Crystal; Space group; Method; Remark; Theoretical electronic band gap [eV]
Pd(SeO3)2; P21/c; r²SCAN; -; 1.6
CaFe2O4-type Dy2BaS4; -; r2SCAN+rVV10; 4f levels left out; 2.0
AuBaSF; Cmme, orthorhombic; r²SCAN; -; 1.9
SrC2O2N2; R3c; r²SCAN; -; 4.5
Y3Gd5O12; I2_12_12_1, orthorhombic; r²SCAN; -; 4.1
GaInZnSeS3; P1, triclinic; r²SCAN; -; 2.2
IrLaSr2O6; R-3, rhombohedral; r²SCAN; -; 0.0
CrAlS3; Cmc2_1, orthorhombic; r2SCAN+rVV10; -; 1.5
CrAlLa3S7; P2_1, monoclinic; r²SCAN; -; 0.7
Co6SrO11; P6_3/mmc, hexagonal; r2SCAN+U; -; 0.9
InMgCuTe3; Cm, monoclinic; r2SCAN+rVV10; -; 0.9
SnHgCu2Se3S; Cm, monoclinic; r²SCAN; -; 0.0